First-principles data

Within PBEsol on rescaled r2SCAN geometries (VASP), one Al atom replacing one C atom at the (0001)-plane stacking fault SF(4,1) in hexagonal SiC (#186) (4H, Zhdanov sequence towards the Si face, q = -1) (remark: not checked against measurements; uncertain by about 0.005 eV from the potential step across the fault) is found to have a segregation energy (on the site nearest the fault plane, negative if bound, from the bulk's cubic site, from the side of the polar fault on which the guest's energy is lower) of -0.052 eV and a segregation energy (on the lowest site near the fault, negative if bound, from the bulk's cubic site, from the side of the polar fault on which the guest's energy is lower) of -0.145 eV.
dissociation of adsorbed CNH2 into CNH* and H* on Al-terminated Al3Ti(110) was studied in harmonic transition-state theory on r2SCAN+rVV10//rev-vdW-DF2 (remark: the same calculation in rev-vdW-DF2 missed its lab check on barriers), where its log10 of the forward rate constant in s⁻¹ (200 °C) equals 1.6, its log10 of the forward rate constant in s⁻¹ (300 °C) equals 3.7, its log10 of the forward rate constant in s⁻¹ (400 °C) equals 5.1 and its log10 of the backward rate constant in s⁻¹ (300 °C, per site at unit coverages) equals 3.8.
free-standing 2H-phase MoSe2 monolayer with one Se atom replaced by CO was studied in hybrid DFT (HSE06) (remark: the spin is unsure; such sites, shapes and spins missed their lab check), where its net spin moment (charge 0) equals 2 μB.
Within hybrid DFT (HSE06), interstitial H near the interface of SiO2 on the polar faces of GaN (3.9 Å into the amorphous SiO2 from interface 2, the N face, (000-1), of GaN against SiO2, bonded to 1 O at charge +1, bonded to 1 Ga at charge -1) (remark: one site in one model) is found to have a net spin moment (charge state -1) of 0.00 μB, a length of the H atom's shortest bond, to Ga (charge state -1) of 1.542 Å and an intrinsic atomic orbital (IAO) charge of the H atom (charge state -1) of -0.17 e.